TiMoSi$_4$(110) surface (F222), 6.1 Å film
functional: PBE
surface formation energy: 2.3 J/m2